Simulation summary

Within r2SCAN, BFeLa (P4/nmm) is found to have a compression modulus of 63 GPa. gamma-CK2O3 was studied in r2SCAN+rVV10, where its compression modulus equals 37 GPa. CaAuAs (P63/mmc) was studied in r2SCAN, where its compression modulus equals 69 GPa. Cu2GaY3 (Cmcm) was studied in r2SCAN, where its compression modulus equals 69 GPa.